Calculated properties

At the RPBE on r2SCAN geometries level, substitutional La on the Mo site in amorphous Mo2C (averaged over the different sites) (remark: not checked against measurements; a learned potential made the glass; only 1 site gave a value; sites were chosen for an easy hop of the host's atom) shows a dopant–vacancy pair binding energy, adjacent Mo vacancy, positive if attractive of 1.21 eV, a vacancy exchange barrier with a neighboring Mo vacancy of 0.15 eV and a vacancy-assisted diffusion activation energy measured from the Mo self-diffusion value (difference of migration barriers, less the binding to the vacancy) of -1.66 eV.
At the RPBE on r2SCAN geometries level, substitutional Hf on the Mo site in amorphous MoN (averaged over the different sites) (remark: not checked against measurements; a learned potential made the glass; some hops differ from the host atom's; sites were chosen for an easy hop of the host's atom) shows a dopant–vacancy pair binding energy, adjacent Mo vacancy, positive if attractive of 0.26 eV and a vacancy-assisted diffusion activation energy measured from the Mo self-diffusion value (difference of migration barriers, less the binding to the vacancy) of -0.75 eV.